First-principles data

Compound; Symmetry; Method; Remark; Magnetic moment per atom [μB per atom]
MgIn3N4; P-43m, No. 215; r²SCAN; -; 0.0
Ba2MgF6; P-3m1, No. 164; r2SCAN0; -; 0.0
VFeSi4; P6_222, No. 180; r²SCAN; -; 0.2
Tl3TeO6; R3, No. 146; r²SCAN; -; 0.0
Be2Mn2Al3Rh5Se16; P2, No. 3; r²SCAN; -; 0.0
La8GeSb5; I-4, No. 82; r2SCAN+rVV10; -; 0.0
Cs2SrGeO4; I-4; r²SCAN; -; 0.0
AgCu3O2; Ibam, No. 72; r2SCAN+U; -; 0.0
AlN; I-43d; r²SCAN; -; 0.0
KTlS; Pnma, No. 62; PBEsol; -; 0.0
Hf2Zr2CuAu; Cmmm; r²SCAN; -; 0.0
Mg3BeS4; Pmn2_1, No. 31; r²SCAN; -; 0.0
LiCu3Re6Te3S8; R-3c; r²SCAN; -; 0.0
Ge2Te3; R-3, No. 148; r2SCAN+D4; -; 0.0
tungstia (WO3); P2/c, No. 13; r²SCAN; -; 0.0
TiNbBi2; P4mm, No. 99; r2SCAN+D4; -; 0.0
Bi3IrO7; Cmcm, No. 63; r²SCAN; the magnetic order is undecided; 0.1
NaCd12In; P-6, No. 174; r²SCAN; -; 0.0
Zr2NbC3; P63/mmc; PBEsol; -; 0.0
KCu3S2; P-3m1; r2SCAN+rVV10; -; 0.0
Ga2Al7As9; P6_3cm, No. 185; r2SCAN+rVV10; -; 0.0
Na2Mg2Al(PO4)3; C2, No. 5; r²SCAN; -; 0.0
HfSnSe4; P2/m, No. 10; HSE06+D3; -; 0.0
monoclinic lithium metavanadate; C2/c, No. 15; r2SCAN+rVV10; -; 0.0
SrCaVMoO6; P21; r2SCAN+U; -; 0.0
Bi2OF4; P2_1/m, No. 11; r2SCAN+rVV10; -; 0.0
Fe2Zn; Cmcm; r²SCAN; -; 1.7
Be12BC5; P-3m1, No. 164; PBEsol; -; 0.0
tetratitanium heptaoxide (Ti4O7); P1, No. 1; r2SCAN+U; -; 0.0
ordered Mg0.5Zn0.5F2; Cmmm, No. 65; r²SCAN; -; 0.0
RaCu2SnTe4; P3_121, No. 152; r2SCAN+rVV10; -; 0.0
Li2BiSbS4; R-3m, No. 166; r2SCAN+rVV10; -; 0.0